Simulation summary

Within r2SCAN with half a core hole, an O atom (neighbours Ga at 1.99 Å (which has 5 O), Ga at 2.00 Å (5 O), In at 2.22 Å (5 O), In at 2.27 Å (6 O)) in InGaZnO4 (amorphous, low density, 4.75 g/cm³) (quenched sample no. 5, free of defects, convolved with a 1 eV broadening function, energies calibrated on the observed peak of ZnO) (remark: not checked against measurements; a learned potential made the glass) is found to have an O K-edge XANES peak height (absolute cross section, peak 1 of 3) of 1.11 Mb, an O K-edge absorption cross section at the 2nd of 3 peaks of 0.92 Mb and an absolute height of the 3rd of 3 oxygen K-edge absorption peaks of 1.10 Mb.
An O atom (neighbours Zn at 1.91 Å (which has 4 O), Zn at 1.94 Å (4 O), Zn at 1.96 Å (4 O), Ga at 2.05 Å (4 O)) in amorphous Ga-Zn oxide (Ga:Zn = 1:2) (defect-free, quenched sample 7, 1 eV broadening, energy scale calibrated to ZnO's measured peak) was studied in LAK with a full core hole on r2SCAN geometries (remark: not checked against measurements; a learned potential made the glass), where its O K-edge XANES peak height (absolute cross section, peak 1 of 2) equals 1.12 Mb and its O K-edge absorption cross section at the 2nd of 2 peaks equals 0.40 Mb.